According to r²SCAN, ZnHg₄S₂Te₃ (R3m) has a density of 7.239 g/cm³, a mean distance to the nearest neighbour of 2.605 Å, a lattice constant a of 4.399 Å, a lattice constant c of 53.98 Å and a mean distance from the Hg site to its 4 nearest neighbours of 2.729 Å. According to OFR2, Lu₅YO₉ (P31m) has an electron effective mass of 0.42 electron masses. At the r²SCAN level, V₂GaC MAX phase (+3% equibiaxial strain in (0001)) shows a lattice constant a of 3.005 Å, a lattice constant c of 12.49 Å, a density of 6.246 g/cm³, a mean distance to the nearest neighbour of 2.198 Å, a shortest distance from Ga to its first shell of neighbours of 2.694 Å and a longest distance from Ga to its first shell of neighbours of 3.005 Å. When unstrained V2GaC (MAX phase, P63/mmc) is measured, a = 2.93, c = 12.84 Å. When unstrained V2GaC (P63/mmc) is measured, the density is 6.39 g/cm³ (theoretical density from lattice parameters). At the PBEsol level, HfPtSi (P6̄2m) (remark: without LO-TO splitting) shows a highest zone-center phonon of 382 cm⁻¹. At the PBEsol level, SrThBr₆ (R3̄) (-2% equibiaxial strain in (0001)) shows an energy relative to the unstrained cell of 1.568 meV/atom and a mean in-plane stress, positive in tension of -0.366 GPa. According to PET-OMAD-S (machine-learned potential), Ge₃Sn₂SeTe₄ (I4mm) has a lowest optical phonon at the zone centre (negative if imaginary) of -107.0 cm⁻¹. At the HSE06 level, MoRh (Cmmm) (lattice parameters set to VRh values) shows a calculated band gap of 0.00 eV. In the lab, unstrained MoRh (phase not stated) shows a band gap of 0 eV (a metal, no gap). According to PET-MAD-S 1.6+D3(BJ) (machine-learned potential), NaSnAs (P6₃mc) (remark: without LO-TO splitting) has a highest zone-center phonon of 229 cm⁻¹. At the r²SCAN level, orthorhombic perovskite MgTiO₃ shows a formation energy of -3.16 eV per atom. In experiments on MgTiO3 (geikielite, rhombohedral, R-3), the formation enthalpy is -1573 kJ/mol (298 K). At the HSE06 level, GeCd₂Zn₃O₆ (R3) shows a volume of 13.7 Å³ per atom. According to HSE06, BiSeO (I4/mmm) has an electron effective mass of 0.28 electron masses. According to r²SCAN, RbZnSb (P63/mmc) has a formation energy of -0.51 eV per atom.